Calculated properties

compound & space group & theory & remark & maximum zone-center phonon frequency (no LO-TO splitting) [cm-1] \\
\hline
Nb2AsP & Imm2 & PET-MAD-S 1.6 (machine-learned potential) & without LO-TO splitting & 346 \\
ordered NiGe$_{0.5}$Si$_{0.5}$ & Pmc2$_1$, orthorhombic & DFT-PBEsol & without LO-TO splitting & 381 \\
CoNi$_2$Si$_2$Ti & Pmc2$_1$, orthorhombic & DFT (LDA) & without LO-TO splitting & 486 \\
Cd$_2$S$_4$SeZn$_3$ & R3m, rhombohedral & DFT-PBEsol & without LO-TO splitting & 335 \\
AlCoCuTi & P4mm, tetragonal & DFT-PBEsol & without LO-TO splitting & 321 \\
Fe$_2$O$_5$Sr$_3$ & Immm, orthorhombic & SevenNet-0 (machine-learned potential) & without LO-TO splitting & 441 \\
VReSi4 & C2/m & PET-OMat-S (machine-learned potential) & without LO-TO splitting & 455 \\
CuNiS$_2$Se$_2$ & P2/m, monoclinic & MACE-MPA-0 (machine-learned potential) & without LO-TO splitting & 366 \\
GeNiPdSi & Pmn2$_1$, orthorhombic & MACE-MPA-0 (machine-learned potential) & without LO-TO splitting & 371 \\
Al$_2$CuNi & P4/mmm, tetragonal & DFT-PBEsol & without LO-TO splitting & 359 \\
InN$_3$ScY & P3m1, trigonal & PET-OMAD-S (machine-learned potential) & without LO-TO splitting & 599 \\
C$_2$SiTa & P6$_3$mc, hexagonal & DFT-PBEsol & without LO-TO splitting & 730 \\
Sc2InAlN4 & C2/m & PET-OMAD-S (machine-learned potential) & without LO-TO splitting & 648 \\
Ge$_2$Si$_2$TiW & F222, orthorhombic & PET-OMat-S (machine-learned potential) & without LO-TO splitting & 394 \\
Ge$_2$HfSi$_2$Ti & F222, orthorhombic & MACE-MPA-0 (machine-learned potential) & without LO-TO splitting & 298 \\
CrMoN$_4$W$_2$ & Cm, monoclinic & SevenNet-l3i5 (machine-learned potential) & without LO-TO splitting & 570 \\
AsCaFe$_2$P & I4mm, tetragonal & DFT-PBE & without LO-TO splitting & 401 \\
ordered Zr$_{0.4}$Ti$_{0.6}$N & C2/m, monoclinic & PET-MAD-S 1.6 (machine-learned potential) & without LO-TO splitting & 588 \\
AgCo & P6$_3$/mmc, hexagonal & DFT-PBEsol & without LO-TO splitting & 233 \\
GdYN2 & P4/mmm & DFT-PBEsol & without LO-TO splitting & 413 \\
MnVN2 & R-3m & SevenNet-l3i5 (machine-learned potential) & without LO-TO splitting & 586 \\
Ge$_3$SiSn$_2$ & Imm2, orthorhombic & PET-OMAD-S (machine-learned potential) & without LO-TO splitting & 343 \\
B$_4$N$_3$P & P3m1, trigonal & PET-MAD-S 1.6 (machine-learned potential) & without LO-TO splitting & 1156 \\
AlCNW & P3m1, trigonal & DFT-PBE & without LO-TO splitting & 745 \\